Calculated properties

compound  space group  system  method  calculated minimum direct band gap [eV]
Al2SeS  P-6m2  +4.5% biaxial strain in the (0001) plane  HSE06@PBE  2.171